Q: What does DFT (PBEsol) give for PbSnO2Se [I4mm] (at a pressure of 3 GPa)?
A: The unit cell dimension a is 3.693 Å, the lattice parameter c is 12.25 Å, the crystallographic density D_x is 8.685 g/cm³, the ⟨d_NN⟩ is 2.364 Å, the shortest Sn–neighbor distance in the first coordination shell is 2.133 Å and the longest center-to-vertex distance in the Sn coordination polyhedron is 2.133 Å.